DFT results

Q: What does PBE give for a Sn dopant on a Ge site in ordered CoGe$_{0.25}$Si$_{0.75}$ (#146) (1 of 4 replaced)?
A: The energy of substitution is 1.32 eV.

Q: What does PBE give for a Bi dopant on a Zr site in ZrGe$_2$SiO$_8$ (#12) (1 of 4 replaced) (remark: doubtful: it includes the strain energy of another functional's geometry)?
A: The energy of substitution is 8.42 eV.

Q: What does PBE+D3(BJ) give for a Sb dopant on a Se site in ReMoS$_3$Se (#156) (-3% (0001) epitaxial strain, dopant fraction 1/4)?
A: The energy of substitution is 0.20 eV.

Task: estimate the PBEsol result for a Sb dopant on a S site in Be$_3$CdSSe$_3$ (#160) (1 of 4 replaced).
Answer: energy of substitution 3.13 eV

Task: estimate the optB88-vdW result for a Sn dopant on an Al site in GaAlO$_3$ (gallium aluminum oxide) (#155) (1 of 8 replaced) (remark: doubtful: it includes the strain energy of another functional's geometry).
Answer: energy of substitution 6.48 eV

Task: estimate the SevenNet-l3i5 (machine-learned potential) result for a Nb dopant on a Ti site in TiN (titanium nitride) (1 of 16 replaced).
Answer: energy of substitution 1.69 eV

Q: What does PET-OMat-S+D3(BJ) (machine-learned potential) give for a Sb dopant on a Se site (site 2 of 2) in Pt$_3$SnS$_6$Se$_2$ (#156) (1 of 6 replaced)?
A: The energy of substitution is 0.47 eV.

Task: estimate the r2SCAN result for a Li dopant on a Mg site in intermetallic MgLaGa (#157) (1 of 9 replaced).
Answer: energy of substitution 0.17 eV